{"formula": "rhombohedral RbYS2", "sg": "No. 166", "xc": "r2SCAN+rVV10", "energy above hull [meV/atom]": 0.0, "cohesive energy [eV/atom]": 5.01, "density [g/cm³]": 3.67}